DFT results

[GGA-PBEsol] Ce1 Ir1 Sn1 in P6̄2m: DOS within ~0.4 eV of EF = 3.132 states/eV per atom, electron spin polarization in an energy window around EF = 7.89 %, largest on-site spin moment = 0.086 μB
[SG4] 2H-AlN, Cl at the N position, 1 of 36 replaced: substitution energy E_sub = 7.43 eV
[r2SCAN+D3(BJ)-ATM] (110) O3 Sr1 Tc1 surface in C2/m, 10.4 Å thick film: electron affinity χ = 3.01 eV
[MACE-MPA-0 (machine-learned potential)] Ag3 Au1 Ga2 Ti2 in P4mm: formation energy per atom = -0.08 eV atom⁻¹
[r²SCAN] monoclinic LaTaO₄ in P2₁/c, Ba at the La position, 1 of 4 replaced: unit-cell parameter a = 7.657 angstrom, lattice parameter b = 5.767 angstrom, unit cell dimension c = 7.884 angstrom, average nearest-neighbor distance at the 8-coordinate dopant site = 2.744 angstrom, relative change in mean atomic volume = 2.970 %
[GGA-PBEsol] DyCd in Pm-3m, (110) surface, 13.1 Å film: WF = 3.40 eV
[r²SCAN] ScPb2BiO6 in P21/c, Ge substituting for Bi, 1 in 4: unit-cell parameter a = 5.763 angstrom, lattice parameter b = 5.780 angstrom, unit cell dimension c = 9.992 angstrom, average nearest-neighbor distance at the 6-coordinate dopant site = 1.941 angstrom, relative change in mean atomic volume = -3.251 %
[SevenNet-l3i5 (machine-learned potential)] Al1 Ga1 In6 O8 Pt1 in F4̄3m: aggregate shear-wave velocity VS = 2.209 km s⁻¹, θD^el = 298.6 K